Computed values

HSE06 ΔSCF on r²SCAN+rVV10 geometries predicts that a surface Al atom (bonded to 4 O; 2.4 Å below the adsorbate-free surface's top heavy atom) beside reacted TiCl4 (split into Cl3Ti (on Al and O) and Cl (on Al)) on bare amorphous Al2O3 (coverage 0.90 per nm²) (remark: its lab check passed, but had no case like this; one small patch, and a learned potential made the glass; other products may be lower) has a core-level Al 2p3/2 binding-energy shift (relative to the substrate's own line) of 0.42 eV.